Y₂AuZn (Fm3̄m)
functional: DFT-r2SCAN
remark: doubtful
Fermi velocity averaged over the Fermi surface: 4.895 10⁵ m/s

Ba₂MgAu (P4/mmm)
functional: DFT-HSE06
remark: doubtful
Fermi velocity averaged over the Fermi surface: 4.265 10⁵ m/s

Pd₂AsTe (P6̄m2)
functional: WC
remark: doubtful
Fermi velocity averaged over the Fermi surface: 5.941 10⁵ m/s

Ti₃In (Pm3̄m)
functional: DFT (LDA)
remark: doubtful
Fermi velocity averaged over the Fermi surface: 1.931 10⁵ m/s

Ag₃Al (P6̄m2)
functional: DFT-PBEsol
remark: doubtful
Fermi velocity averaged over the Fermi surface: 11.35 10⁵ m/s

Nb₂RhCo (P4/mmm)
functional: r²SCAN+rVV10
remark: doubtful
Fermi velocity averaged over the Fermi surface: 4.066 10⁵ m/s

HfZr₂Ag (P4/mmm)
functional: r²SCAN+D3(BJ)-ATM
remark: doubtful
Fermi velocity averaged over the Fermi surface: 2.655 10⁵ m/s

BaPt₃ (R3̄m)
functional: HSE12s
remark: doubtful
Fermi velocity averaged over the Fermi surface: 7.103 10⁵ m/s

L12 AgCu₃
functional: WC
remark: doubtful
Fermi velocity averaged over the Fermi surface: 8.428 10⁵ m/s

1T-TiSSe
functional: LDA (VWN)
Fermi velocity averaged over the Fermi surface: 3.256 10⁵ m/s

BaGa (P6₃/mmc)
functional: DFT-r2SCAN
remark: doubtful
Fermi velocity averaged over the Fermi surface: 3.600 10⁵ m/s

Mg₂PdBi (P4/mmm)
functional: MS-PBEl
remark: doubtful
Fermi velocity averaged over the Fermi surface: 8.504 10⁵ m/s

YbPb₃ (Pm3̄m)
functional: DFT-HSE06
remark: doubtful
Fermi velocity averaged over the Fermi surface: 6.599 10⁵ m/s

Sc₂HfGa (P4/mmm)
functional: r²SCAN+SOC
remark: doubtful
Fermi velocity averaged over the Fermi surface: 3.000 10⁵ m/s

Ca₂AuGa (P4/mmm)
functional: DFT-PBEsol
remark: doubtful
Fermi velocity averaged over the Fermi surface: 5.544 10⁵ m/s

ZrAu₂Al (Fm3̄m)
functional: DFT-r2SCAN
Fermi velocity averaged over the Fermi surface: 7.578 10⁵ m/s